uncharged 180° domain wall in an SnS-type monolayer of Ge2STe (Ge and S above, Ge and Te below), started between two rows, two walls per 10 cells by r²SCAN+rVV10 (remark: not checked against measurements; the wall may be at a saddle, and functionals differ widely) -> σ_DW (negative if stripe domains are more stable) 122.36 meV/Å, w_DW from the steepest inter-row gradient 3.6 Å, maximum polar displacement within a domain as a fraction of the single-domain value 1
an uncharged 180° domain wall in an SnS-type monolayer of Sn2SSe (Sn and S above, Sn and Se below), started on a row with a lower metal, two walls per 10 cells by DFT (LDA) (remark: not checked against measurements; the wall may be at a saddle, and functionals differ widely) -> σ_DW (negative if stripe domains are more stable) 9.16 meV/Å, w_DW from the steepest inter-row gradient 10.9 Å, maximum polar displacement within a domain as a fraction of the single-domain value 0.92
an uncharged 180° domain wall in an SnS-type monolayer of PbGeTe2 (Ge and Te above, Pb and Te below), started on a row with an upper metal, two walls per 10 cells by DFT (LDA) (remark: not checked against measurements; the wall may be at a saddle, and functionals differ widely) -> σ_DW (negative if stripe domains are more stable) 26.35 meV/Å, w_DW from the steepest inter-row gradient 8.3 Å, maximum polar displacement within a domain as a fraction of the single-domain value 0.99
uncharged 180° domain wall in an SnS-type monolayer of Pb2STe (Pb and S above, Pb and Te below), started on a row with a lower metal, two walls per 6 cells by DFT-PBEsol (remark: not checked against measurements; the wall may be at a saddle, and functionals differ widely) -> σ_DW (negative if stripe domains are more stable) 15.00 meV/Å, maximum polar displacement within a domain as a fraction of the single-domain value 1.01
an uncharged 180° domain wall in an SnS-type monolayer of GeS, at -2% strain along the armchair axis with the other axis held, started between two rows, two walls per 10 cells by r²SCAN+rVV10 (remark: not checked against measurements; the wall may be at a saddle, and functionals differ widely) -> σ_DW (negative if stripe domains are more stable) 176.63 meV/Å, w_DW from the steepest inter-row gradient 2.1 Å, maximum polar displacement within a domain as a fraction of the single-domain value 1.04
SnS-type PbSnS2 monolayer with upper Sn–S and lower Pb–S sublayers, uncharged 180° domain wall, started on a row with a lower metal, two walls per 10 cells by DFT-PBEsol (remark: not checked against measurements; the walls overlap; the wall may be at a saddle, and functionals differ widely) -> σ_DW (negative if stripe domains are more stable) 3.11 meV/Å, maximum polar displacement within a domain as a fraction of the single-domain value 0.77
uncharged 180° domain wall in an NbOI2-type monolayer of NbOClBr (Cl above, Br below), started between two pairs of chains, two walls per 2 cells by DFT-PBEsol (remark: not checked against measurements; the wall may be at a saddle, and functionals differ widely) -> σ_DW (negative if stripe domains are more stable) 0.25 meV/Å, maximum polar displacement within a domain as a fraction of the single-domain value 0.99